Computed values

| Compound | Space group | Theory | Real dielectric function ε_1(633 nm) | Imaginary dielectric function ε_2(633 nm) |
|---|---|---|---|---|
| In3SnBi4 | C2/m | r2SCAN+rVV10 | -21 | 26 |
| Mg2AgZnGa | P21/m | DFT (r2SCAN) | -16 | 28 |
| Y3ScAu4 | P4/mmm | DFT (r2SCAN) | -3.2 | 6.0 |
| SrPtCuAs2 | P4/nmm | DFT (r2SCAN) | -3.1 | 7.2 |
| Ba2Mg15Zn2 | R-3m | DFT (r2SCAN) | -22 | 18 |
| Mg3PdAg2 | P-3m1 | DFT (r2SCAN) | -11 | 6.6 |
| Sr6In2N | Fm-3m | DFT (r2SCAN) | -0.87 | 13 |
| BaSrRh2In4 | Amm2 | DFT (r2SCAN) | -1.6 | 13 |
| Pd6PtIn | C2/m | DFT (r2SCAN) | -13 | 19 |
| CaCuGaGe2 | I-4m2 | DFT (r2SCAN) | 8.3 | 21 |
| Ba3Ir2Ga3 | Cmcm | DFT (r2SCAN) | -1.3 | 17 |
| La4P3Se | Cmmm | r2SCAN+rVV10 | 8.9 | 5.0 |
| CaAg3In2 | Cmcm | DFT (r2SCAN) | -15 | 18 |
| Y2MgAu4Al3 | P-4m2 | DFT (r2SCAN) | -8.2 | 10 |
| ScMg2HfPd4 | R-3m | DFT (r2SCAN) | -3.0 | 5.5 |
| La4P2TeS | P2/m | r2SCAN+rVV10 | 5.3 | 1.2 |